Calculated properties

TaNb6Mo2 (C2/m), (100) slab, 9.7-Å-thick slab | SevenNet-0 (machine-learned potential) | surface energy per unit area 2.70 J/m^2
CaAg2TeSe4 (Imma), (110) surface, 11.3 Å film | r2SCAN+rVV10 (remark: doubtful: it includes the strain energy of another functional's geometry) | surface energy per unit area 0.42 J/m^2
ScAg2Sb (P4/mmm), Nb incorporated on the Sc sublattice, 1 in every 8 substituted | r2SCAN+D3(BJ)-ATM+SOC | DOS near E_F (about ±0.4 eV) 0.325 states/eV per atom
MgMnSi (P4/nmm), neutral Si vacancy, 24-atom cell, from the pure elements | PBEsol | formation enthalpy 2.84 eV
zirconium carbosulfide MAX phase, neutral Zr monovacancy, 32-site supercell | AM05 (remark: doubtful: the average over energy may be far from the value at the Fermi level itself, and can even change the other way) | DOS near E_F (about ±0.4 eV) 0.268 states/eV per atom
MgSc5Ir4 (P4/mmm), (110) slab, 6.6-Å-thick slab | HISS | DOS near E_F (about ±0.2 eV) 0.486 states/eV per atom
TiNbMo2 (Fm-3m), neutral Mo-on-Nb antisite, 32-atom cell | SG4 | DOS near E_F (about ±0.4 eV) 1.146 states/eV per atom
LaCu2O4 (I41/a), neutral Cu vacancy, 28-atom cell | r2SCAN | DOS near E_F (about ±0.4 eV) 0.182 states/eV per atom | spin polarisation of the electronic states near the Fermi level 27.25 % | total spin magnetic moment of the cell 0.999 Bohr magnetons | largest single-site spin moment (m_max) 0.489 Bohr magnetons
Hf6AgSb2 (P-62m) | PBEsol | DOS near E_F (about ±0.2 eV) 0.631 states/eV per atom | Voigt–Reuss–Hill shear modulus 61.88 GPa | Young's modulus (Voigt–Reuss–Hill average) 160.4 GPa | single-crystal elastic constant C11 216.5 GPa | single-crystal elastic constant C12 97.08 GPa | single-crystal elastic constant C13 99.12 GPa
Rb2NaMnH6 (P-3m1), (11-20) surface, 5.9 Å film | PBEsol | conduction band minimum below the vacuum level 1.78 eV
Au6In2BiSb3 (Pm) | PET-OMat-S (machine-learned potential) | Voigt–Reuss–Hill shear modulus 13.73 GPa | Young's modulus (Voigt–Reuss–Hill average) 38.78 GPa | largest normal-mode wavenumber at the simulation cell's Brillouin-zone center 160.0 cm-1 | excess enthalpy over a mechanical mixture of Cmcm Au3InBi2 and Cmcm Au3InSb2 -0.809 meV atom⁻¹ | VRH Poisson's ratio 0.412 | longitudinal wave velocity of the polycrystalline aggregate 2.855 km s⁻¹
ScPtAgZn, (110)-oriented film, ≈9 Å thick, Ag → Cd substitution at the outermost Ag sites | r2SCAN | work function Φ 3.95 eV
RuPt5Pd4 (P4/mmm) | r2SCAN | cell volume per atom 14.9 Å³ per atom
Ta4GeSi (P4/mcc), (101) slab, 7.9-Å-thick slab | r2SCAN | calculated energy gap 0.00 eV
MnCo3Ga2 (P-3m1), neutral Ga monovacancy (site 3 of 3), 36-site supercell | PBEsol | DOS near E_F (about ±0.4 eV) 0.809 states/eV per atom | spin polarisation of the electronic states near the Fermi level 32.81 % | total spin magnetic moment of the cell 24.68 Bohr magnetons | largest single-site spin moment (m_max) 2.792 Bohr magnetons
WSi2C3, (010)-oriented film, ca. 14 Å thick, in the ordered crystal's own setting | HISS | work function Φ 5.41 eV